rev-vdW-DF2 run on bare RuAl(110), ordered monolayer of the amine C4H11N (R-NH2 → RNH2*, R = butyl), 3.99 molecules per nm², 1 per cell (remark: this kind of calculation missed its lab check; r2SCAN+rVV10's magnetism here may be an artefact; such tilts were far too large) finished: tilt of the tails from the surface normal = 55 degrees
rev-vdW-DF2 run on bare Ni(111), ordered monolayer of the phosphonic acid C11H25O3P (R-PO(OH)2 → RPO3H* + ½ H2, R = undecyl), 3.85 molecules per nm², 1 per cell (remark: this kind of calculation missed its lab check; such tilts were far too large) finished: tilt of the tails from the surface normal = 50 degrees
rev-vdW-DF2 run on unmodified silver (111), ordered monolayer of the phosphonic acid C11H25O4P (R-PO(OH)2 → RPO3H* + ½ H2, R = 11-hydroxyundecyl), molecules packed at 4.63 per nm², 1 to a cell (remark: this kind of calculation missed its lab check; such tilts were far too large) finished: tilt of the tails from the surface normal = 38 degrees
rev-vdW-DF2 run on unmodified iridium (111), ordered monolayer of the phosphonic acid C6H6F9O3P (R-PO(OH)2 → RPO3H* + ½ H2, R = 1H,1H,2H,2H-perfluorohexyl), molecules packed at 2.62 per nm², 1 to a cell (remark: this kind of calculation missed its lab check; such tilts were far too large) finished: tilt of the tails from the surface normal = 57 degrees
rev-vdW-DF2 run on bare Al(111), ordered monolayer of the phosphonic acid C12H11O3P (R-PO(OH)2 → RPO3H* + ½ H2, R = biphenyl-4-yl), 3.63 molecules per nm², 1 per cell (remark: this kind of calculation missed its lab check; such tilts were far too large) finished: tilt of the tails from the surface normal = 34 degrees